DFT-HSE06 predicts that the S–O complex (S_Si–Oᵢ) in diamond cubic silicon (charge +1, spin 1/2, about C1 symmetry, nucleus: Si with 4 Si at 2.35 to 2.36 Å, 3.65 Å from the atom with the most spin) (remark: the isotropic part lacks core polarization) has a smallest-magnitude principal value of the ²⁹Si hyperfine tensor of -29.4 MHz, an intermediate-magnitude principal value of the ²⁹Si hyperfine tensor of -31.2 MHz and a ²⁹Si A-tensor eigenvalue of greatest magnitude of -37.4 MHz.